Computed values

Task: estimate the r²SCAN+rVV10 result for LaHfBi3 in Pbcm, #57.
Answer: lanthanum 5d density of states at the Fermi energy per eV per lanthanum atom 0.34, lanthanum 4f density of states at the Fermi energy per eV per lanthanum atom 0.079, hafnium 5d density of states at the Fermi energy per eV per hafnium atom 0.55, bismuth 6s density of states at the Fermi energy per eV per bismuth atom 0.020 and bismuth 6p density of states at the Fermi energy per eV per bismuth atom 0.29

Q: What does r²SCAN+U+rVV10 give for TiIBr2 in Amm2?
A: The magnitude of the I quadrupole coupling constant is 413 MHz and the highest NQR transition frequency for I is 117 MHz.

Q: What does DFT-r2SCAN give for CaLa2Pt9 in R-3m, #166?
A: The volume is 19.1 Å³/atom.

Q: What does DFT-r2SCAN give for W2Co9Ni in P4/mmm, #123?
A: The volume is 11.2 Å³/atom.

Q: What does DFT-r2SCAN give for Zr5Ni2Rh in I4/mcm?
A: The ε″ (interband, 3 eV) is 16 and the ε″ (interband, 5 eV) is 9.0.

Q: What does DFT-r2SCAN give for MgRuAl11 in C2/m, #12?
A: The magnitude of the Ru quadrupole coupling constant is 10.7 MHz and the highest NQR transition frequency for Ru is 3.13 MHz.

Task: estimate the DFT-r2SCAN result for Hf3VRu4 in P4/mmm.
Answer: ΔEf -0.68 eV atom⁻¹

Q: What does DFT-r2SCAN give for Y2PtGa3 in Cm, #8?
A: The elastic shear modulus is 53.0 GPa, the modulus of elasticity in tension is 135 GPa, the Poisson's ratio (μ) is 0.27, the density is 8.12 g/cm³, the bulk modulus (K) is 97.5 GPa and the universal anisotropic index is 0.31.